{"formula": "aluminum nitride (AlN)", "case": "substitutional cerium impurity at the aluminum site (Ce_Al), 1 × 10²⁰ cm⁻³ neutral defects, each with 1 unpaired spin", "xc": "r2SCAN + T-matrix and Boltzmann transport", "remark": "this method missed its lab check; leaves out scattering by the defect's spin or reorientation", "mean phonon-defect scattering rate τ⁻¹ at 2 THz from the force-constant perturbation V_K alone [ns⁻¹]": 1.2, "mean phonon-defect scattering rate τ⁻¹ at 3 THz from the force-constant perturbation V_K alone [ns⁻¹]": 8.4, "mean phonon-defect scattering rate τ⁻¹ at 4 THz from the force-constant perturbation V_K alone [ns⁻¹]": 51, "mean phonon-defect scattering rate τ⁻¹ at 6 THz from the force-constant perturbation V_K alone [ns⁻¹]": 210, "mean phonon-defect scattering rate τ⁻¹ at 8 THz from the force-constant perturbation V_K alone [ns⁻¹]": 110, "mean phonon-defect scattering rate τ⁻¹ at 12 THz from the force-constant perturbation V_K alone [ns⁻¹]": 46}
{"formula": "zinc indium gallium oxide (ZnInGaO₄)", "sg": "R3m, no. 160", "case": "substitutional manganese impurity at the zinc site (Mn_Zn), ordered approximant, q = +3 defect with 2 unpaired e⁻, 1E20 defects/cc, free-carrier scattering not included", "xc": "r2SCAN + T-matrix and Boltzmann transport", "remark": "this method missed its lab check on dopants that give free carriers; the defect's scattering is probably a little low; leaves out scattering by the defect's spin or reorientation; the real, disordered material conducts heat much less well", "mean phonon-defect scattering rate τ⁻¹ at 0.5 THz from the force-constant perturbation V_K alone [ns⁻¹]": 0.12, "mean phonon-defect scattering rate τ⁻¹ at 1 THz from the force-constant perturbation V_K alone [ns⁻¹]": 3.3, "mean phonon-defect scattering rate τ⁻¹ at 1.5 THz from the force-constant perturbation V_K alone [ns⁻¹]": 36, "mean phonon-defect scattering rate τ⁻¹ at 2 THz from the force-constant perturbation V_K alone [ns⁻¹]": 190, "mean phonon-defect scattering rate τ⁻¹ at 3 THz from the force-constant perturbation V_K alone [ns⁻¹]": 99, "mean phonon-defect scattering rate τ⁻¹ at 4 THz from the force-constant perturbation V_K alone [ns⁻¹]": 130}
{"formula": "c-BAs", "case": "substitutional titanium impurity at the boron site (Ti_B), charge state -1, 2 unpaired electrons, off-site Ti resembling a vacancy-interstitial pair, free-carrier scattering neglected, defect concentration 1 × 10²⁰ cm⁻³", "xc": "r2SCAN + T-matrix and Boltzmann transport", "remark": "this method missed its lab check on dopants that give free carriers; leaves out scattering by the defect's spin or reorientation", "mean phonon-defect scattering rate τ⁻¹ at 1.5 THz from the force-constant perturbation V_K alone [ns⁻¹]": 1.0, "mean phonon-defect scattering rate τ⁻¹ at 2 THz from the force-constant perturbation V_K alone [ns⁻¹]": 4.4, "mean phonon-defect scattering rate τ⁻¹ at 3 THz from the force-constant perturbation V_K alone [ns⁻¹]": 110, "mean phonon-defect scattering rate τ⁻¹ at 4 THz from the force-constant perturbation V_K alone [ns⁻¹]": 120, "mean phonon-defect scattering rate τ⁻¹ at 6 THz from the force-constant perturbation V_K alone [ns⁻¹]": 150, "mean phonon-defect scattering rate τ⁻¹ at 8 THz from the force-constant perturbation V_K alone [ns⁻¹]": 130}
{"formula": "zinc-blende AlP", "sg": "F-43m", "case": "interstitial Mg, charge +2, no free-carrier scattering, 1e20 defects/cm³", "xc": "r2SCAN + T-matrix and Boltzmann transport", "remark": "this method missed its lab check on dopants that give free carriers; the defect's scattering is probably a little low", "mean phonon-defect scattering rate τ⁻¹ at 1 THz from the force-constant perturbation V_K alone [ns⁻¹]": 0.037, "mean phonon-defect scattering rate τ⁻¹ at 1.5 THz from the force-constant perturbation V_K alone [ns⁻¹]": 0.24, "mean phonon-defect scattering rate τ⁻¹ at 2 THz from the force-constant perturbation V_K alone [ns⁻¹]": 0.93, "mean phonon-defect scattering rate τ⁻¹ at 3 THz from the force-constant perturbation V_K alone [ns⁻¹]": 8.5, "mean phonon-defect scattering rate τ⁻¹ at 4 THz from the force-constant perturbation V_K alone [ns⁻¹]": 58, "mean phonon-defect scattering rate τ⁻¹ at 6 THz from the force-constant perturbation V_K alone [ns⁻¹]": 140}
{"formula": "4H-SiC", "case": "substitutional aluminum impurity at the carbon site (Al_C), 4H, Al displaced from the h C lattice site like an interstitial adjacent to a vacancy, +3 charge state, 2 unpaired electrons, no free-carrier scattering, defect density 1×10²⁰ /cm³", "xc": "PBEsol (partly with r2SCAN force constants) + T-matrix and Boltzmann transport", "remark": "the same calculation in r2SCAN missed its lab check on dopants that give free carriers; the defect's scattering is probably a little low; leaves out scattering by the defect's spin or reorientation; from a small supercell, whose images affect the defect strongly", "mean phonon-defect scattering rate τ⁻¹ at 2 THz from the force-constant perturbation V_K alone [ns⁻¹]": 2.2, "mean phonon-defect scattering rate τ⁻¹ at 3 THz from the force-constant perturbation V_K alone [ns⁻¹]": 22, "mean phonon-defect scattering rate τ⁻¹ at 4 THz from the force-constant perturbation V_K alone [ns⁻¹]": 240, "mean phonon-defect scattering rate τ⁻¹ at 6 THz from the force-constant perturbation V_K alone [ns⁻¹]": 260, "mean phonon-defect scattering rate τ⁻¹ at 8 THz from the force-constant perturbation V_K alone [ns⁻¹]": 200, "mean phonon-defect scattering rate τ⁻¹ at 12 THz from the force-constant perturbation V_K alone [ns⁻¹]": 190}
{"formula": "cubic diamond (C)", "case": "zinc at a substitutional site (Zn_C), neutral defect with 2 unpaired electrons, concentration 1 × 10²⁰ cm⁻³", "xc": "r2SCAN + T-matrix and Boltzmann transport", "remark": "this method missed its lab check; leaves out scattering by the defect's spin or reorientation; rough, as its spin state depends on the k-points", "mean phonon-defect scattering rate τ⁻¹ at 4 THz from the force-constant perturbation V_K alone [ns⁻¹]": 42, "mean phonon-defect scattering rate τ⁻¹ at 6 THz from the force-constant perturbation V_K alone [ns⁻¹]": 1000, "mean phonon-defect scattering rate τ⁻¹ at 8 THz from the force-constant perturbation V_K alone [ns⁻¹]": 390, "mean phonon-defect scattering rate τ⁻¹ at 12 THz from the force-constant perturbation V_K alone [ns⁻¹]": 150, "mean phonon-defect scattering rate τ⁻¹ at 16 THz from the force-constant perturbation V_K alone [ns⁻¹]": 220, "mean phonon-defect scattering rate τ⁻¹ at 24 THz from the force-constant perturbation V_K alone [ns⁻¹]": 120}
{"formula": "aluminum antimonide (AlSb)", "case": "substitutional silicon impurity at the aluminum site (Si_Al), 1×10²⁰ cm⁻³ defects in the -1 charge state, Si displaced on relaxation into an interstitial–vacancy-like pair, without phonon–carrier scattering", "xc": "r2SCAN + T-matrix and Boltzmann transport", "remark": "this method missed its lab check on dopants that give free carriers; the defect's scattering is probably a little low", "mean phonon-defect scattering rate τ⁻¹ at 0.5 THz from the force-constant perturbation V_K alone [ns⁻¹]": 0.37, "mean phonon-defect scattering rate τ⁻¹ at 1 THz from the force-constant perturbation V_K alone [ns⁻¹]": 38, "mean phonon-defect scattering rate τ⁻¹ at 1.5 THz from the force-constant perturbation V_K alone [ns⁻¹]": 64, "mean phonon-defect scattering rate τ⁻¹ at 2 THz from the force-constant perturbation V_K alone [ns⁻¹]": 86, "mean phonon-defect scattering rate τ⁻¹ at 3 THz from the force-constant perturbation V_K alone [ns⁻¹]": 83}
{"formula": "beta-Ga₂O₃", "sg": "C2/m, no. 12", "case": "substitutional manganese impurity at the gallium site (Mn_Ga), Ga octahedral site, q=+1, 3 unpaired spins, no phonon scattering by free carriers, 1E20 cm-3", "xc": "HSE06 (partly with r2SCAN force constants) + T-matrix and Boltzmann transport", "remark": "the same calculation in r2SCAN missed its lab check on dopants that give free carriers; the defect's scattering is probably a little low; leaves out scattering by the defect's spin or reorientation", "mean phonon-defect scattering rate τ⁻¹ at 1.5 THz from the force-constant perturbation V_K alone [ns⁻¹]": 0.32, "mean phonon-defect scattering rate τ⁻¹ at 2 THz from the force-constant perturbation V_K alone [ns⁻¹]": 1.6, "mean phonon-defect scattering rate τ⁻¹ at 3 THz from the force-constant perturbation V_K alone [ns⁻¹]": 7.7, "mean phonon-defect scattering rate τ⁻¹ at 4 THz from the force-constant perturbation V_K alone [ns⁻¹]": 31, "mean phonon-defect scattering rate τ⁻¹ at 6 THz from the force-constant perturbation V_K alone [ns⁻¹]": 32}
{"formula": "diamond cubic Si", "sg": "Fd-3m", "case": "interstitial B, charge -1, no free-carrier scattering, 1e20 defects/cm³", "xc": "r2SCAN + T-matrix and Boltzmann transport", "remark": "this method missed its lab check on dopants that give free carriers; rough, as its electronic state depends on the k-points", "mean phonon-defect scattering rate τ⁻¹ at 1 THz from the force-constant perturbation V_K alone [ns⁻¹]": 0.33, "mean phonon-defect scattering rate τ⁻¹ at 1.5 THz from the force-constant perturbation V_K alone [ns⁻¹]": 2.0, "mean phonon-defect scattering rate τ⁻¹ at 2 THz from the force-constant perturbation V_K alone [ns⁻¹]": 9.4, "mean phonon-defect scattering rate τ⁻¹ at 3 THz from the force-constant perturbation V_K alone [ns⁻¹]": 140, "mean phonon-defect scattering rate τ⁻¹ at 4 THz from the force-constant perturbation V_K alone [ns⁻¹]": 140, "mean phonon-defect scattering rate τ⁻¹ at 6 THz from the force-constant perturbation V_K alone [ns⁻¹]": 130}
{"formula": "indium phosphide (InP)", "case": "carbon at an interstitial site (Cᵢ), neutral defect with 2 unpaired electrons, concentration 1 × 10²⁰ cm⁻³", "xc": "r2SCAN + T-matrix and Boltzmann transport", "remark": "this method missed its lab check; leaves out scattering by the defect's spin or reorientation; rough, as an atom is too loosely held to be harmonic", "mean phonon-defect scattering rate τ⁻¹ at 0.5 THz from the force-constant perturbation V_K alone [ns⁻¹]": 0.11, "mean phonon-defect scattering rate τ⁻¹ at 1 THz from the force-constant perturbation V_K alone [ns⁻¹]": 3.5, "mean phonon-defect scattering rate τ⁻¹ at 1.5 THz from the force-constant perturbation V_K alone [ns⁻¹]": 56, "mean phonon-defect scattering rate τ⁻¹ at 2 THz from the force-constant perturbation V_K alone [ns⁻¹]": 45, "mean phonon-defect scattering rate τ⁻¹ at 3 THz from the force-constant perturbation V_K alone [ns⁻¹]": 46}
{"formula": "bixbyite In₂O₃", "sg": "Ia3̄, no. 206", "case": "substitutional zinc impurity at the indium site (Zn_In), In site of C2 symmetry, q = +3, 2 unpaired e⁻, no free-carrier scattering, n_d = 1×10²⁰ cm⁻³", "xc": "HSE06 (partly with r2SCAN force constants) + T-matrix and Boltzmann transport", "remark": "the same calculation in r2SCAN missed its lab check on dopants that give free carriers; the defect's scattering is probably a little low; leaves out scattering by the defect's spin or reorientation; rough, as an atom is too loosely held to be harmonic", "mean phonon-defect scattering rate τ⁻¹ at 0.5 THz from the force-constant perturbation V_K alone [ns⁻¹]": 0.32, "mean phonon-defect scattering rate τ⁻¹ at 1 THz from the force-constant perturbation V_K alone [ns⁻¹]": 8.5, "mean phonon-defect scattering rate τ⁻¹ at 1.5 THz from the force-constant perturbation V_K alone [ns⁻¹]": 120, "mean phonon-defect scattering rate τ⁻¹ at 2 THz from the force-constant perturbation V_K alone [ns⁻¹]": 60, "mean phonon-defect scattering rate τ⁻¹ at 3 THz from the force-constant perturbation V_K alone [ns⁻¹]": 130, "mean phonon-defect scattering rate τ⁻¹ at 4 THz from the force-constant perturbation V_K alone [ns⁻¹]": 130}
{"formula": "β-Si₃N₄", "case": "substitutional rhodium impurity at the silicon site (Rh_Si), charge state +1, free-carrier scattering neglected, defect concentration 1 × 10²⁰ cm⁻³", "xc": "PBEsol (partly with r2SCAN force constants) + T-matrix and Boltzmann transport", "remark": "the same calculation in r2SCAN missed its lab check on dopants that give free carriers; the defect's scattering is probably a little low; this method makes the pure crystal's conductivity far too high", "mean phonon-defect scattering rate τ⁻¹ at 2 THz from the force-constant perturbation V_K alone [ns⁻¹]": 2.5, "mean phonon-defect scattering rate τ⁻¹ at 3 THz from the force-constant perturbation V_K alone [ns⁻¹]": 26, "mean phonon-defect scattering rate τ⁻¹ at 4 THz from the force-constant perturbation V_K alone [ns⁻¹]": 67, "mean phonon-defect scattering rate τ⁻¹ at 6 THz from the force-constant perturbation V_K alone [ns⁻¹]": 180, "mean phonon-defect scattering rate τ⁻¹ at 8 THz from the force-constant perturbation V_K alone [ns⁻¹]": 140, "mean phonon-defect scattering rate τ⁻¹ at 12 THz from the force-constant perturbation V_K alone [ns⁻¹]": 110}
{"formula": "rutile GeO2", "sg": "P42/mnm", "case": "interstitial H, charge +1, no free-carrier scattering, 1e20 defects/cm³", "xc": "r2SCAN + T-matrix and Boltzmann transport", "remark": "this method missed its lab check on dopants that give free carriers; the defect's scattering is probably a little low", "mean phonon-defect scattering rate τ⁻¹ at 1.5 THz from the force-constant perturbation V_K alone [ns⁻¹]": 0.12, "mean phonon-defect scattering rate τ⁻¹ at 2 THz from the force-constant perturbation V_K alone [ns⁻¹]": 0.35, "mean phonon-defect scattering rate τ⁻¹ at 3 THz from the force-constant perturbation V_K alone [ns⁻¹]": 1.9, "mean phonon-defect scattering rate τ⁻¹ at 4 THz from the force-constant perturbation V_K alone [ns⁻¹]": 8.6, "mean phonon-defect scattering rate τ⁻¹ at 6 THz from the force-constant perturbation V_K alone [ns⁻¹]": 29, "mean phonon-defect scattering rate τ⁻¹ at 8 THz from the force-constant perturbation V_K alone [ns⁻¹]": 31}
{"formula": "zinc oxide (ZnO)", "case": "carbon at an interstitial site (Cᵢ), q = +1, 1 unpaired spin, defect density 1e20 cm⁻³, without phonon-carrier scattering", "xc": "r2SCAN + T-matrix and Boltzmann transport", "remark": "this method missed its lab check on dopants that give free carriers; the defect's scattering is probably a little low; leaves out scattering by the defect's spin or reorientation; the longest shear waves are probably too slow; rough, as an atom is too loosely held to be harmonic", "mean phonon-defect scattering rate τ⁻¹ at 0.5 THz from the force-constant perturbation V_K alone [ns⁻¹]": 0.083, "mean phonon-defect scattering rate τ⁻¹ at 1 THz from the force-constant perturbation V_K alone [ns⁻¹]": 0.94}
{"formula": "magnesium oxide (MgO)", "case": "arsenic at an interstitial site (Asᵢ), charge state -1, free-carrier scattering neglected, defect concentration 1 × 10²⁰ cm⁻³", "xc": "r2SCAN + T-matrix and Boltzmann transport", "remark": "this method missed its lab check on dopants that give free carriers; the defect's scattering is probably a little low", "mean phonon-defect scattering rate τ⁻¹ at 2 THz from the force-constant perturbation V_K alone [ns⁻¹]": 30, "mean phonon-defect scattering rate τ⁻¹ at 3 THz from the force-constant perturbation V_K alone [ns⁻¹]": 440, "mean phonon-defect scattering rate τ⁻¹ at 4 THz from the force-constant perturbation V_K alone [ns⁻¹]": 540, "mean phonon-defect scattering rate τ⁻¹ at 6 THz from the force-constant perturbation V_K alone [ns⁻¹]": 370, "mean phonon-defect scattering rate τ⁻¹ at 8 THz from the force-constant perturbation V_K alone [ns⁻¹]": 260, "mean phonon-defect scattering rate τ⁻¹ at 12 THz from the force-constant perturbation V_K alone [ns⁻¹]": 350}
{"formula": "zinc selenide (ZnSe)", "case": "substitutional germanium impurity at the zinc site (Ge_Zn), neutral, defect concentration 1 × 10²⁰ cm⁻³", "xc": "PBEsol (partly with r2SCAN force constants) + T-matrix and Boltzmann transport", "remark": "the same calculation in r2SCAN missed its lab check; from a small supercell, whose images affect the defect strongly", "mean phonon-defect scattering rate τ⁻¹ at 0.5 THz from the force-constant perturbation V_K alone [ns⁻¹]": 0.86, "mean phonon-defect scattering rate τ⁻¹ at 1 THz from the force-constant perturbation V_K alone [ns⁻¹]": 110, "mean phonon-defect scattering rate τ⁻¹ at 1.5 THz from the force-constant perturbation V_K alone [ns⁻¹]": 66, "mean phonon-defect scattering rate τ⁻¹ at 2 THz from the force-constant perturbation V_K alone [ns⁻¹]": 41, "mean phonon-defect scattering rate τ⁻¹ at 3 THz from the force-constant perturbation V_K alone [ns⁻¹]": 13}